## tetragonal TaVMoGa4 (I-4m2, no. 119)
r²SCAN results
V/N: 15.1 Å³ per atom

## Y2Ag4In3 (P-3m1)
PBEsol results
E_form: -0.34 eV/atom

## orthorhombic Ni2CuAl5 (Imm2, no. 44)
r2SCAN+rVV10 results
V/N: 13.0 Å³ per atom

## tetragonal FeBi2 (I4/mcm, no. 140), spins 90° spiral
LDA results
magnetization M: 0.00 μB per atom